DFT results

With rev-vdW-DF2//r2SCAN+rVV10, we obtain for the reaction Zn(CH3)2(g) → ZnCH3* + CH3* (dissociative adsorption; ZnCH3 goes to the As atom and CH3 to the Ga atom) at two bonded surface atoms (bare Ga and bare As) on clean GaAs(111)A-2×2 (1.66 nm² cell) (remark: not checked against measurements) an E_ads of the unreacted molecule (negative = bound) of -0.34 eV and a reaction energy ΔE, separated reactants → product of -1.20 eV.

With r2SCAN molecular dynamics, we obtain for one impact of a neutral 25 eV F atom on freestanding 1L h-BN (incident along the normal, on a line that passes 0.71 Å from B at the top and 0.73 Å from N at the top, slab at 0 K) (remark: one trajectory, not a mean) an E_kin of the remaining atoms at the final time step (449 fs) of 7.10 eV, a final ΔE_pot (t = 449 fs) of 6.67 eV and a cumulative energy removed by heat-bath damping at the end of the run (t = 449 fs) of 11.37 eV.

With transition-state theory on RPBE with r2SCAN+rVV10's prefactor, we obtain for an individual Pt atom on the (100) surface of Ir (remark: the same calculation in r2SCAN+rVV10 missed its lab check on barriers) a Γ_hop per path in the easiest direction at 25 °C of 0.0015 s⁻¹, a Γ_hop per path in the easiest direction at 100 °C of 1.7 s⁻¹, a Γ_hop per path in the easiest direction at 250 °C of 5000 s⁻¹ and a Γ_hop per path in the easiest direction at 400 °C of 410000 s⁻¹.

With RPBE on r2SCAN geometries, we obtain for Bi at an Ta site in a-Cu50Ta50 (mean over sites) (remark: not checked against measurements; a learned potential made the glass; only 2 sites gave a value) a substitution energy with bulk Bi and bulk Ta as reference states of 1.28 eV.

Calculations on Mn diffusion in bulk bcc Mo with r2SCAN (remark: this method missed its lab check) yield a Mn_Mo–V_Mo pair migration barrier of 1.38 eV.

With r2SCAN ΔSCF on HSE06 geometries, we obtain for an Al atom (bonded to 3 O at 1.72 to 1.80 Å and 1 Al at 2.75 Å; 1.6 Å from the defect's centre; 0.4 Å into the amorphous Al2O3 from the interface) at an O vacancy (charge 0; 1.2 Å into the amorphous Al2O3 from the interface) in a stack of amorphous Al2O3 on amorphous In3GaZn2O8 (remark: atoms' shifts narrowly missed their lab check; one small model of the interface; the frozen core made Al's shifts 12% off in test molecules) an Al 2p core-level shift with respect to the mean binding energy in the interior of a-Al2O3 without the defect of -1.16 eV.

Calculations on Rh_6 on NH-terminated TiN(111), NH filling every site of the next N layer with r2SCAN+rVV10 (remark: an idealized termination; this method missed its lab check; reactions weren't searched for, so a lower one may exist) yield a relative energy of the surface-bond-cleaving geometry versus the lowest-lying intact geometry of -2.15 eV.

Calculations on the gas-phase ligand exchange RhF6 + BCl3 → RhClF5 + BCl2F with transition-state theory with Eckart tunneling on ωB97M-V//ωB97X-D3(BJ) (remark: not checked against measurements; in ωB97M-V at 300 °C it's limited by collisions, so only an upper bound; overstated, as the saddle lies below the reactants; the pair may be trapped as a complex) yield a log10 rate constant (cm3 molecule-1 s-1, 100 °C, high-P limit) of -9.6, a log10 rate constant (cm3 molecule-1 s-1, 200 °C, high-P limit) of -9.5, a log10 rate constant (cm3 molecule-1 s-1, 300 °C, high-P limit) of -9.5 and a log10 rate constant (cm3 molecule-1 s-1, 400 °C, high-P limit) of -9.5.